DFT results

Formula & Space group & System & Theory & Remark & Ea = E_f + Em for diffusion along [001] mediated by Ca antisite-vacancy pairs at 300 °C, effective value [eV] \\
\hline
calcium silicide CaSi₂ & R3̄m & off-stoichiometric, +0.2 at.% Ca & RPBE + dilute-defect thermodynamics & the same calculation in r2SCAN missed its lab check on diffusion in compounds; a lower path may exist; may not be converged with the cell's size & 3.33 \\